C$_{2}$CuN$_{2}$Se$_{2}$ in P2$_{1}$/c, no. 14, keeping the C$_{2}$HgN$_{2}$Se$_{2}$ lattice by r2SCAN => calculated E$_{g}$ 0.00 eV
YSb$_{2}$O$_{4}$Cl in P4/mmm, no. 123 by MGGAC => calculated E$_{g}$ 1.25 eV
Sc$_{6}$Mg$_{2}$O in Fm$\bar{3}$m, no. 225, under 6 GPa pressure by LDA => calculated E$_{g}$ 0.00 eV
Ga$_{4}$Au$_{3}$AgO$_{8}$ in R$\bar{3}$m, no. 166 by HSE06 => calculated E$_{g}$ 1.27 eV
CuNpSbO in P4/nmm, no. 129, shear strain of +1.8% between the [110] and [001] directions by HSE06 => calculated E$_{g}$ 0.00 eV
trigonal potassium fluorogermanate, under biaxial strain of +2.4% in the (0001) plane by HSE06@PBE => calculated E$_{g}$ 8.33 eV
AgCu$_{3}$V$_{6}$ in Amm2, no. 38, under biaxial strain of -2% in the (100) plane by vdW-DF2 => calculated E$_{g}$ 0.00 eV
BaCrS2 in P4/nmm, +3% biaxial strain in the (001) plane by r2SCAN => calculated E$_{g}$ 0.00 eV
C$_{14}$H$_{16}$Cl$_{2}$N$_{2}$O$_{6}$ in P$\bar{1}$, no. 2 by HSE06+D3 (remark: doubtful: it relaxed to a cell whose proportions differ from the given one's by over 8%) => calculated E$_{g}$ 2.46 eV
GaScCuTe$_{4}$ in P222, no. 16 by PBEsol => calculated E$_{g}$ 0.00 eV
MoNbC$_{2}$ in P$\bar{6}$, no. 174 by r2SCAN+D3(BJ)-ATM => calculated E$_{g}$ 0.00 eV
Fe5Co2Ni in R3m, +2.4% biaxial strain in the (0001) plane by r2SCAN => calculated E$_{g}$ 0.00 eV